Simulation summary

CH2CHOH adsorbed on the Pt(111) surface by rev-vdW-DF2 -> smallest bond length between C of the adsorbate and Pt of the surface 2.10 Å, length of the C–H bond in the adsorbed state 1.10 Å, C-C bond length of the adsorbed species 1.49 Å, length of the C–O bond in the adsorbed state 1.38 Å, length of the O–H bond in the adsorbed state 0.98 Å